DFT (PBEsol) run on Ca2PtAu5Al4 (Cmmm) (remark: doubtful) finished: N(E) within ~0.4 eV of E_F = 0.418 states/eV per atom
MACE-MPA-0+D3(BJ) (machine-learned potential) run on Sc3AsS2Se4 (Cm), [010] axis strained by +2.25%, remaining dimensions unchanged finished: lowest zone-center optical phonon frequency (negative if imaginary) = 63.99 cm-1